We ran r2SCAN+rVV10 on the tetragonal polymorph of HfO₂ (P42/nmc) with titanium replacing 6.25% of the host cations (coherent with the (111) plane of the polar phase at -3% biaxial strain, in its own most stable orientation, one SQS supercell (Hf₃₀Ti₂O₆₄)) (remark: the tetragonal cell is distorted, and is tetragonal only on average) and found that its mean Born effective charge of Ti is 5.08 e, its mean Born effective charge of Hf is 5.12 e and its mean Born effective charge of O is -2.56 e.
We ran r2SCAN+rVV10 on the tetragonal polymorph of Hf₀.₅Zr₀.₅O₂ (P42/nmc) with titanium replacing 6.25% of the host cations (coherent with the (111) plane of the polar phase at +2% biaxial strain, in its own most stable orientation, one SQS supercell (Hf₁₅Zr₁₅Ti₂O₆₄)) (remark: the tetragonal cell is distorted, and is tetragonal only on average) and found that its mean Born effective charge of Ti is 5.23 e, its mean Born effective charge of Hf is 5.28 e, its mean Born effective charge of Zr is 5.37 e and its mean Born effective charge of O is -2.66 e.
When polar orthorhombic (Pca21) ZrO2 with Ti on 9.38% of the cation sites (stress-free, one quasi-random Zr29Ti3O64 cell) is calculated with r2SCAN+rVV10, the mean Born effective charge of Ti is 5.35 e, the mean Born effective charge of Zr is 5.41 e and the mean Born effective charge of O is -2.70 e.
When the tetragonal polymorph of ZrO₂ (P42/nmc) with titanium replacing 3.12% of the host cations (0 GPa, Zr₃₁TiO₆₄ quasirandom supercell, single configuration) is calculated with r2SCAN+rVV10, the mean Born effective charge of Ti is 5.02 e, the mean Born effective charge of Zr is 5.46 e and the mean Born effective charge of O is -2.72 e.
We ran r2SCAN+rVV10 on the tetragonal polymorph of Hf₀.₅Zr₀.₅O₂ (P42/nmc) with titanium replacing 6.25% of the host cations (0 GPa, Hf₁₅Zr₁₅Ti₂O₆₄ quasirandom supercell, single configuration) (remark: the cell is held, and may deform if free) and found that its mean Born effective charge of Ti is 5.10 e, its mean Born effective charge of Hf is 5.33 e, its mean Born effective charge of Zr is 5.40 e and its mean Born effective charge of O is -2.68 e.
We ran r2SCAN+rVV10 on P21/c Hf₀.₅Zr₀.₅O₂ with 3.12% of the cations replaced by Ti (0 GPa, Zr₁₆Hf₁₅TiO₆₄ quasirandom supercell, single configuration) and found that its mean Born effective charge of Ti is 5.11 e, its mean Born effective charge of Hf is 5.20 e, its mean Born effective charge of Zr is 5.27 e and its mean Born effective charge of O is -2.62 e.
When the tetragonal polymorph of ZrO₂ (P42/nmc) with titanium replacing 6.25% of the host cations (coherent with the (001) plane of the polar phase at -3% biaxial strain, in its own most stable orientation, one SQS supercell (Zr₃₀Ti₂O₆₄)) is calculated with r2SCAN+rVV10, the mean Born effective charge of Ti is 5.19 e, the mean Born effective charge of Zr is 5.46 e and the mean Born effective charge of O is -2.72 e.
When the tetragonal polymorph of ZrO₂ (P42/nmc) with titanium replacing 12.5% of the host cations (0 GPa, Zr₂₈Ti₄O₆₄ quasirandom supercell, single configuration) is calculated with r2SCAN+rVV10, the mean Born effective charge of Ti is 5.30 e, the mean Born effective charge of Zr is 5.47 e and the mean Born effective charge of O is -2.72 e.
When P21/c Hf₀.₅Zr₀.₅O₂ with 12.5% of the cations replaced by Ti (0 GPa, Hf₁₄Zr₁₄Ti₄O₆₄ quasirandom supercell, single configuration) is calculated with r2SCAN+rVV10, the mean Born effective charge of Ti is 5.16 e, the mean Born effective charge of Hf is 5.24 e, the mean Born effective charge of Zr is 5.30 e and the mean Born effective charge of O is -2.63 e.
We ran r2SCAN+rVV10 on polar orthorhombic (Pca21) ZrO₂ with Ti on 12.5% of the cation sites ((111) film, biaxial strain ε = 0%, one quasi-random cation arrangement in a Zr₂₈Ti₄O₆₄ cell) and found that its mean Born effective charge of Ti is 5.35 e, its mean Born effective charge of Zr is 5.42 e and its mean Born effective charge of O is -2.70 e.